Computed values

| crystal | space group | system | method | remark | result |
|---|---|---|---|---|---|
| CH3CHCH on the (001) face of Al/Cu-terminated η2-CuAl in the b < c < a setting | - | - | r2SCAN+rVV10//rev-vdW-DF2 | the same calculation in rev-vdW-DF2 missed its lab check | ΔEf [CH4(g)/H2(g) reference] 2.85 eV |
| clean (001) face of TiSi2 in the C54 structure | - | surface Si atom (bonded to 4 Ti and 3 Si, and to N of the adsorbate; 0.1 Å below the adsorbate-free surface's top heavy atom) beside intact adsorbed NH, surface coverage 0.64 nm⁻² | PBEsol ΔSCF on r2SCAN+rVV10 geometries | its lab check passed, but had no case like this; the thin slab distorts; the surface is metastable, as it has a lower form | Si 2p3/2 binding energy (referenced to the Fermi level, calibrated to one measured line) 99.96 eV; Si 2p3/2 core-level shift with respect to the substrate line 0.80 eV |
| Si2H6 adsorbed on Ru/Si-terminated CsCl-type RuSi(110) precovered with 7.2 Cl per nm² | - | slab area 0.97 × 10⁻¹⁴ cm² per cell | r2SCAN+rVV10//rev-vdW-DF2 | the same calculation in rev-vdW-DF2 missed its lab check on clean surfaces; the surface itself rearranges; the layer rearranges into a higher form than its reference, and a lower one may exist; an adsorbate has partly split; it may split as it lands | shift in adsorption energy vs. the clean surface (positive if weaker) 1.28 eV |
| an O vacancy near the interface of SiO2 on Si(001) (model 3) | - | 0.1 Å into the amorphous SiO2 from interface 1, total charge 0, reaction: Si-Si + H2O → Si-OH + H-Si | HISS + transition-state theory with a kT/h prefactor | one path at one site in one model; not checked against measurements | log10 kf (kf in s⁻¹, ZPE-corrected) at 125 °C -9.2; log10 kf (kf in s⁻¹, ZPE-corrected) at 400 °C 0.1; zero-point-corrected log10 of the reverse reaction rate in s⁻¹ at 125 °C -20.6; zero-point-corrected log10 of the reverse reaction rate in s⁻¹ at 400 °C -6.7 |
| SiHF-Si bond along an edge of a ten-atom silicon cage with H caps, as on Si(100), under aqueous peracetic acid/HF oxidation | - | 3 additional explicit water molecules, 1 M preassociated etchant, stepwise oxidation | LC-ωPBE-D3(BJ)/SMD//B3LYP-D4 | this method missed its lab check | effective activation Gibbs energy at 25 °C (maximum rise above the lowest preceding minimum, reactants included) 89.4 kJ/mol; decadic logarithm of the Eyring–Polanyi rate per bond in s⁻¹ at 25 °C with the pre-formed etchant complex at 1 mol dm⁻³ -2.9 |
| silver at the Σ9 (221)[1-10] symmetric tilt grain boundary in fcc rhodium | - | solute on the Rh site 1.7 Å away from the interface plane, boundary area of 0.87 nm² per solute atom | r²SCAN | this method missed its lab check | segregation energy from substitutional solution in bulk rhodium (negative when the solute is bound) -0.35 eV |
| Si(100)-(2×1), with one Br on each dimer atom | - | O atom (in Cl2MoO2; bonded to Mo) of reacted MoO2Cl2 (turned into BrCl2MoO2 (with Br from the slab, on Si)), coverage 0.85 per nm² | HSE06 ΔSCF on r2SCAN+rVV10 geometries | not checked against measurements; other products may be lower; less sure, as electrons probably drifted into a level that the hole pulls down | EB(O 1s) − EB(O 1s, O bonded to Mo in MoO2Cl2 gas) -1.70 eV |
| the gas-phase ligand exchange MoCp2Cl2 + Si2H6 → MoHCp2Cl + SiH3SiH2Cl | - | - | r2SCAN-D4//ωB97X-D3(BJ) | not checked against measurements | H(products) − H(reactants) at 298 K -39.1 kJ/mol |
| the aqueous oxidation of the Si-C bond of Si(OH)F2-CH2SiH3 (a cluster model of SiC or SiCO) by H2SO5 | - | 3 further explicit waters, etchant at 1 mol/L, its parts already together, multistep oxidation | LC-ωPBE-D3(BJ)/SMD//B3LYP-D4 | this method missed its lab check; the change with temperature is unreliable | decadic logarithm of the Eyring–Polanyi rate per bond in s⁻¹ at 80 °C with the pre-formed etchant complex at 1 mol dm⁻³ -11.0; decadic logarithm of the Eyring–Polanyi rate per bond in s⁻¹ at 130 °C with the pre-formed etchant complex at 1 mol dm⁻³ -9.1 |
| amorphous 4:1:1 indium-gallium-zinc oxide | - | In atom (bonded to 5 O; to 4 O without the defect; 1.95 Å from the defect) at an O vacancy (charge +2; the missing O was bonded to 2 In and 1 Zn; nearest metals Zn at 1.9 Å, In at 1.9 Å, In at 2.3 Å, In at 3.1 Å and In at 3.2 Å) | r²SCAN | such values missed their lab check, which had only other elements; a learned potential made the glass | C_Q (e²qQ/h) of ¹¹⁵In -152 MHz; quadrupole asymmetry parameter η 0.81 |
| [CrF3(H2O)3](aq) + e⁻ ⇌ [CrF3(H2O)2]⁻(aq) + H2O | - | - | r2SCAN-D4/SMD//B3LYP-D4 with 12 explicit outer waters | the method's mean absolute error on like measurements is 0.30 V | standard electrode potential relative to the standard hydrogen electrode (SHE) -1.13 V |
| Si-Si bond breaking in SiHF-Si by OH⁻/N(CH3)4⁺ in water, edge site, ten-atom Si cage with H termination, (100)-face cluster model | - | 3 extra explicit H2O, [preassociated etchant] = 1 M, associative mechanism | PBE0-D3(BJ)/SMD//B3LYP-D4 | this method missed its lab check | relative Gibbs energy of the pre-reactive complex (25 °C, separated reactants as zero) 20.9 kJ/mol; Gibbs free energy at 25 °C of adduct intermediate Int1 referenced to the infinitely separated reactants -19.4 kJ/mol; relative Gibbs energy ΔG of INT2 (bond cleaved, incoming group bound to the central atom, 25 °C, separated reactants as zero) -24.5 kJ/mol; free energy of the third activated complex (H transfer) relative to the sum of the individual reactant free energies at 25 °C -21.2 kJ/mol; ΔG of the product complex vs. separated reactants (25 °C) -88.7 kJ/mol |
| homogeneous gas-phase protolytic reaction between SiF2(NH2)2 and NH3 producing SiF(NH2)3 and HF | - | - | PW6B95-D3(BJ)//ωB97X-D3(BJ) | the same calculation in ωB97M-V missed its lab check on activation energies; the saddle lies below the separated products | enthalpy of the singlet transition state relative to the separated reactants at 298 K 79.4 kJ/mol |
| CH3 adsorbed on Ru(0001) already carrying 5.9 Cl adatoms per square nanometre | - | slab area 1.02 × 10⁻¹⁴ cm² per cell | RPBE//rev-vdW-DF2 | the same calculation in rev-vdW-DF2 missed its lab check on clean surfaces | ΔE_ads (negative for stable adsorption) -1.47 eV; shift in adsorption energy vs. the clean surface (positive if weaker) 0.32 eV |
| a-SiOC (9 at.% C, H-free, Si42C10O64 supercell) | - | reaction Si-O + CH3OH → Si-OCH3 + H-O of one molecule with one Si-O bond, single 1.67 Å bond picked for low TS energy, attacked Si 4-fold coordinated by O, leaving O 2-fold coordinated by Si, bond angle at that O 133° | transition-state theory on r2SCAN+rVV10 | not checked against measurements; the glass is a bond-switching model; other bonds change too; may be several orders of magnitude too high; no tunnelling or back reaction | reaction rate per bond at 25 °C in equilibrium with a gas reservoir at 1 bar (log10 of the value in s⁻¹) 5.6 |
| gaseous Ga(C8H11N2)2(Me) (C8H11N2 has SMILES CC(C)N=Cc1ccc[n-]1) | - | from the crystal with space group P21/c, 8 formula units per primitive cell, hypothetical packing copied from the Al analogue | rev-vdW-DF2 | - | permanent electric dipole moment (μ) 1.06 D; average length of the Ga–N bonds 2.095 Å; average length of the Ga–C bonds 1.972 Å |
| ScF3(100) at its sixfold site | - | reaction Sc* + 3 F* + 2 Si(CH3)3(OCH3)(g) → Sc vacancy + ScF(OCH3)2(g) + 2 SiF(CH3)3(g) at a top Sc atom (originally bonded to 6 F), 1.62 nm² cell | rev-vdW-DF2//r2SCAN+rVV10 | r2SCAN+rVV10 missed its lab check on which materials etch; includes a rearrangement of the surface; the vacancy's form may be peculiar to r2SCAN+rVV10 | total reaction energy per atom removed 4.32 eV |
| Si3H8 on the Co/Si-terminated CoSi(100) surface at an initial Si adatom coverage of 13.7 nm⁻² | - | slab area 1.17 × 10⁻¹⁴ cm² per cell | rev-vdW-DF2 | - | net QTAIM charge on the adsorbate -0.06 e; adsorption-induced work function shift Δφ 0.00 eV; upper end of the adsorbate's harmonic vibrational spectrum 2150 cm⁻¹ |
| InP | F-43m, No. 216 | substitutional Mg on the In site at the In-core 90° Shockley partial, Burgers vector 1/6⟨112⟩, line along ⟨110⟩, glide plane (111), core structure: glide set, with the double-period reconstruction, one defect per 16.7 Å of line | r²SCAN | this method missed its lab check in Si; includes the potential of a charged line, which depends on the cell | defect–dislocation binding energy (>0 attractive), Fermi level 64% up the band gap, core charge +1, bulk charge -1 0.33 eV; binding energy to the dislocation in charge state -1 (positive = attractive) 0.00 eV |
| α-cristobalite SiO2(101) with a single-silanol density of 4.9 nm⁻² | - | reaction Zn-O-H* + SiH(NMe2)3 → Zn-O-SiH(NMe2)2* + HNMe2 (next cycle's ligand exchange; following O-H* + ZnMe2 → O-ZnMe* + CH4 and then O-ZnMe* + H2O → O-Zn(OH)* + CH4; the grafted Zn is bonded to one O and one OH of the surface), simulation box cross-sectional area: 1.63 nm2 | HSE06-D3(BJ)//r2SCAN+rVV10 with a ωB97M-V cluster correction | not checked against measurements; includes a rearrangement of the surface; other bonds change too; the reference surface relaxed to a lower form | reactant adsorption energy (negative if bound) -1.00 eV |
| an extra Mo atom in amorphous SiO2 of ordinary density, built by bond switching | - | charge +1, mean over cells | r²SCAN | the glass is a bond-switching model | Bader charge of Mo at the transition state of migration 0.89 e; M_tot (migration transition state) 5 μB; closest-atom distance from Mo in the transition-state configuration for migration 2.28 Å; strain energy of the amorphous host at the migration saddle point 0.48 eV |
| amorphous 1:3:6 indium-gallium-zinc oxide | - | O atom (bonded to 1 In, 1 Ga and 2 Zn at 1.92 to 2.23 Å), non-defective cell, melt-quench realization 5 | r2SCAN with semicore states | such values missed their lab check; a learned potential made the glass | electric quadrupole coupling constant C_Q of the O-17 nucleus 3.09 MHz |
| B-Nb2O5 | - | B replacing O (BO), occupying the 8f lattice site, whose first shell has 2 niobium atoms at 1.94 Å on average, under growth best suited to forming it, with element-referenced chemical potentials of -1.87 eV (boron) and -3.19 eV (oxygen) | r2SCAN with HSE06 band edges | a lower state may be missing; an unsure finite-size correction; not checked against measurements | formation energy in the +5 charge state with the Fermi level at the valence band maximum -13.94 eV; formation energy for EF in the middle of the band gap -3.78 eV |
| Hf | P63/mmc, No. 194 | vacancy-mediated Li diffusion, Hf-site substitutional–vacancy pair, vacancy also on the Hf site | RPBE on r2SCAN geometries | not checked against measurements | migration barrier within the (001) plane 0.88 eV; upper bound on the 3D migration barrier 0.95 eV; highest saddle-point energy for solute jumps, relative to the most stable solute–vacancy pair 0.62 eV; Eb(solute–vacancy), with Eb > 0 for attraction 0.02 eV |
| otherwise H-covered Ge(110) | - | reaction InCl3(g) → InCl2* + Cl* (dissociative adsorption) at two bonded surface atoms (bare Ge and bare Ge), 1.36 nm² cell | r2SCAN+rVV10 | not checked against measurements | adsorption energy before reaction (negative if bound) -1.22 eV; reaction energy with the separated reactants as the zero of energy, to the product -2.33 eV |
| O at an interstitial site near the interface between (001)-oriented bixbyite In2O3 and an amorphous Al2O3 overlayer | - | 0.0 Å into the amorphous Al2O3 from interface 2, bonded to 2 Al + 1 O at charge +2, bonded to 4 In at charge -2 | r²SCAN | one site in one model; shallow levels aren't counted | charge state of lowest formation energy with EF at the VBM of In2O3 in the bixbyite structure 1 e; lowest-energy charge state when the Fermi level lies at the conduction band edge of bixbyite In2O3 0.00 e |
| nitrogen-vacancy–sulfur complex near the interface of SiO2-capped polar GaN | - | 1.3 Å deep in GaN, interface 1, Ga-face (0001) GaN/SiO2 | HSE | one site in one model; the defect moves or rebonds away from this site; includes a wider rearrangement of the stack; a lower state of another sort isn't counted; its rebonding leaves an atom further out short of a bond; not checked against measurements | passivation reaction energy (negative if exothermic) exchanging atoms with orthorhombic S8 (Fermi level at mid-gap of GaN) -1.86 eV; passivation reaction energy (negative if exothermic) from H2S, releasing H2 (Fermi level at mid-gap of GaN) -1.43 eV |
| Pt(111)-(2×2)-O (θ = 1/4, fcc sites) | - | O atom (in C8H10O2Ru; bonded to C; the lower in binding energy of 2 such) of the adsorbed product of the step Ru(dmbd)(CO)3 → Ru(dmbd)(CO)2* + CO* (dmbd = 2,3-dimethylbutadiene), surface coverage 0.94 nm⁻² | r2SCAN on r2SCAN+rVV10 geometries | the program warned about the relaxation's electronic state; the product may have lower forms | atoms-in-molecules (AIM) charge on O in the ground state -1.14 e; q_Bader(O) with the core hole (hole charge included) -0.73 e; adsorbate Bader electron gain in the core-hole state (overstates charge transfer) 0.82 |
| clean rutile TiO2 (110) surface | - | ordered monolayer of the alcohol C8H18O (R-OH → RO* + H*, R = octyl, H* on a surface anion) | r2SCAN+rVV10 on rev-vdW-DF2 geometries | not checked against measurements; sensitive to the slab's thickness; a small difference, which magnifies errors; at one density or more, protons moved, so the layer isn't quite the equation's product | grafting energy per additional molecule between grafting densities of 2.61 and 3.49 nm⁻² (negative = favourable) -2.3 eV; grafting energy per additional molecule between grafting densities of 3.49 and 5.23 nm⁻² (negative = favourable) -0.8 eV |
| anatase TiO2 supercell of 16 formula units with 1 Y and 1 V substituting for Ti | - | space group P1, fully optimized lattice, most stable atomic arrangement found | r2SCAN+rVV10 | not checked against measurements | average Ti bond length 1.942 Å; shortest nearest-neighbour bond length at Ti sites 1.771 Å; effective coordination number (ECoN) of Ti 5.8; Δr_max(Ti) from the ideal site 0.28 Å; average V bond length 1.795 Å; shortest nearest-neighbour bond length at V sites 1.626 Å |
| HfZrO4 | Pc, No. 7 | Mg replacing Hf paired with Sc replacing Hf (MgHf–ScHf), polar orthorhombic phase, Hf and Zr in alternate (001) planes, charge -1, atom: Sc with 7 O at 2.10 to 2.37 Å, part of the defect | PBEsol ΔSCF on r2SCAN geometries | such values missed their lab check, which had only other elements | Sc 2p binding energy minus that of scandium substituting for hafnium in charge state -1 0.02 eV |
| Pca2_1 HfO2(001) ferroelectric capacitor with IrAl(110) top and bottom electrodes in short circuit | - | 8 cation planes thick, CsCl-type IrAl strained to fit the film, abrupt single-domain model, polarization counted from cubic fluorite, polarized from bottom to top, with one O moved from the film's outermost layer into the electrode at the bottom interface, one per 79 Å², neutral cell, planes counted from the interface that the polarization points away from | r2SCAN+rVV10 | not checked against measurements | defect-induced band-edge shift in cation plane 7 (referenced to EF) -0.01 eV; defect-induced band-edge shift in cation plane 8 (referenced to EF) 0.01 eV |